Simulation summary

Task: estimate the PET-OMAD-S (machine-learned potential) result for Hf4AlN3 (hafnium aluminum nitride) (space group #194) (-0.5% biaxial strain in the (0001) plane).
Answer: elastic strain energy 0.697 meV per atom and mean biaxial stress (tension positive) -1.691 GPa

Task: estimate the PET-MAD-S 1.6 (machine-learned potential) result for PtNi3Ga4 intermetallic (space group #146) (+1.5% biaxial strain in the (0001) plane, other dimensions held).
Answer: elastic strain energy 5.778 meV per atom and mean biaxial stress (tension positive) 4.565 GPa

Task: estimate the SevenNet-l3i5 (machine-learned potential) result for CaF2 (space group Fm-3m) (+6.75% shear strain between [001] and [110]).
Answer: elastic strain energy 5.620 meV per atom and σ_shear 1.906 GPa

Task: estimate the PET-MAD-S 1.6 (machine-learned potential) result for Ga3Al3N5P (space group #156) (+1% uniaxial strain along [1-100], other dimensions held).
Answer: elastic strain energy 1.044 meV per atom and axial stress under uniaxial loading (tensile positive) 2.752 GPa

Task: estimate the DFT (r2SCAN) result for MoRu3 intermetallic (space group #156) (+2% uniaxial strain along [0001]).
Answer: elastic strain energy 8.758 meV per atom and axial stress under uniaxial loading (tensile positive) 9.982 GPa

Q: What does PET-OMAD-S (machine-learned potential) give for Ti3C2Ge (space group P63/mmc) (+2.4% biaxial strain in the (0001) plane)?
A: The elastic strain energy is 15.20 meV per atom and the mean biaxial stress (tension positive) is 8.188 GPa.

Task: estimate the PET-OMAD-S (machine-learned potential) result for Sn4GeSi7 (space group Pm) (-3% biaxial strain in the (001) plane, other dimensions held).
Answer: elastic strain energy 23.11 meV per atom and mean biaxial stress (tension positive) -5.388 GPa

Q: What does rigid-ion Morse (force field) give for ordered Mg0.5Zn0.5O (space group #166) (-1.5% biaxial strain in the (0001) plane)?
A: The elastic strain energy is 5.016 meV per atom and the mean biaxial stress (tension positive) is -5.919 GPa.

Task: estimate the GFN1-xTB (tight binding) result for zinc-blende indium phosphide (+1% biaxial strain in the (001) plane).
Answer: elastic strain energy 1.261 meV per atom and mean biaxial stress (tension positive) 0.760 GPa

Task: estimate the PET-MAD-S 1.6 (machine-learned potential) result for β-GaAlO3 (+2.4% biaxial strain in the (010) plane).
Answer: elastic strain energy 14.97 meV per atom and mean biaxial stress (tension positive) 9.836 GPa

Q: What does DFT (LDA) give for FeSi-type RuSi (space group P213) (+3.6% biaxial strain in the (001) plane)?
A: The elastic strain energy is 29.90 meV per atom and the mean biaxial stress (tension positive) is 9.993 GPa.

Task: estimate the PET-MAD-S 1.6 (machine-learned potential) result for GeSi2 (space group #164) (-2.4% biaxial strain in the (0001) plane).
Answer: elastic strain energy 14.84 meV per atom and mean biaxial stress (tension positive) -4.910 GPa

Task: estimate the PET-OMat-S (machine-learned potential) result for tetragonal SrTiO3 (space group I4/mcm) (+1.5% biaxial strain in the (001) plane).
Answer: elastic strain energy 4.781 meV per atom and mean biaxial stress (tension positive) 4.121 GPa

Q: What does SevenNet-0 (machine-learned potential) give for Fe2Co2Ni intermetallic (space group #160) (-4.5% biaxial strain in the (0001) plane)?
A: The elastic strain energy is -46.98 meV per atom and the mean biaxial stress (tension positive) is -1.897 GPa.

Q: What does PET-OMat-S (machine-learned potential) give for zirconia (ZrO2) (space group #137) (-3% uniaxial strain along [001])?
A: The elastic strain energy is 8.841 meV per atom and the axial stress under uniaxial loading (tensile positive) is -8.600 GPa.

Q: What does PET-OMat-S (machine-learned potential) give for Ta2NbWO8 (tantalum niobium tungsten oxide) (space group #12) (-1.2% biaxial strain in the (001) plane)?
A: The elastic strain energy is 1.790 meV per atom and the mean biaxial stress (tension positive) is -1.928 GPa.

Q: What does PET-OMat-S (machine-learned potential) give for an atomically thin sheet of HfTaSe4 (hafnium tantalum selenide) (-1.5% biaxial strain in its plane)?
A: The elastic strain energy is 4.719 meV per atom and the avg. in-plane σ2D (tension > 0) is -1.369 N/m.

Task: estimate the DFT (r2SCAN) result for a sheet of B2PN (-1.5% biaxial strain in its plane).
Answer: elastic strain energy 12.27 meV per atom and avg. in-plane σ2D (tension > 0) -3.933 N/m

Q: What does SevenNet-0 (machine-learned potential) give for ordered W0.5Mo0.5N (space group #164) (-1% biaxial strain in the (11-20) plane)?
A: The elastic strain energy is 3.996 meV per atom and the mean biaxial stress (tension positive) is -6.178 GPa.

Q: What does PET-MAD-S 1.6 (machine-learned potential) give for Al2GaP3 (space group Cc) (+3% biaxial strain in the (001) plane)?
A: The elastic strain energy is 19.52 meV per atom and the mean biaxial stress (tension positive) is 4.935 GPa.

Task: estimate the DFT (PBEsol) result for barium sulfide (BaS) (space group #194) (+1.6% uniaxial strain along [1-100]).
Answer: elastic strain energy 1.282 meV per atom and axial stress under uniaxial loading (tensile positive) 0.861 GPa

Q: What does DFT (PBEsol) give for AlGaHfMoO8 (space group #8) (-1.2% biaxial strain in the (010) plane)?
A: The elastic strain energy is 4.086 meV per atom and the mean biaxial stress (tension positive) is -4.247 GPa.

Task: estimate the PBE+D3(BJ) result for ordered Hf0.5Ti0.5S2 (space group #164) (+2.4% uniaxial strain along [0001]).
Answer: elastic strain energy 1.265 meV per atom and axial stress under uniaxial loading (tensile positive) 0.992 GPa

Task: estimate the PBEsol+D3 result for t-selenium (+1.6% biaxial strain in the (0001) plane, other dimensions held).
Answer: elastic strain energy 2.894 meV per atom and mean biaxial stress (tension positive) 1.193 GPa

Task: estimate the r2SCAN+rVV10 result for hexagonal tungsten disilicide (+1% biaxial strain in the (11-20) plane).
Answer: elastic strain energy 4.524 meV per atom and mean biaxial stress (tension positive) 5.380 GPa

Q: What does r2SCAN+rVV10 give for PbSb2Te4 (space group #166) (+4.5% biaxial strain in the (0001) plane, other dimensions held)?
A: The elastic strain energy is 35.37 meV per atom and the mean biaxial stress (tension positive) is 3.417 GPa.

Task: estimate the PET-OMAD-S+D3(BJ) (machine-learned potential) result for BaTiO3 (space group Amm2) (+1% biaxial strain in the (010) plane).
Answer: elastic strain energy 2.611 meV per atom and mean biaxial stress (tension positive) 3.267 GPa

Q: What does PET-MAD-S 1.6 (machine-learned potential) give for Sn2GeSeTe2 (space group #164) (-1.5% biaxial strain in the (10-10) plane, other dimensions held)?
A: The elastic strain energy is 4.183 meV per atom and the mean biaxial stress (tension positive) is -1.627 GPa.

Q: What does PET-OMat-S (machine-learned potential) give for Ba2HfTe4 (space group I4/mmm) (+2.4% biaxial strain in the (001) plane)?
A: The elastic strain energy is 9.045 meV per atom and the mean biaxial stress (tension positive) is 1.500 GPa.

Task: estimate the DFT (r2SCAN) result for ScTaO4 (space group I-4m2) (+3% uniaxial strain along [100], other dimensions held) (remark: doubtful).
Answer: elastic strain energy 13.28 meV per atom

Q: What does GFN1-xTB (tight binding) give for ordered Ge0.7Si0.3 (space group #160) (-1.6% biaxial strain in the (10-10) plane)?
A: The elastic strain energy is 5.369 meV per atom and the mean biaxial stress (tension positive) is -2.306 GPa.

Task: estimate the MACE-MPA-0 (machine-learned potential) result for BaMnSb2 (barium manganese antimonide) (space group #139) (+3% biaxial strain in the (001) plane).
Answer: elastic strain energy 9.788 meV per atom and mean biaxial stress (tension positive) 1.637 GPa